Formula	Space group	System	Method	Work function [eV]
Nb2C	P-3m1	(11-20) surface, 7.8 Å film	BLYP	3.22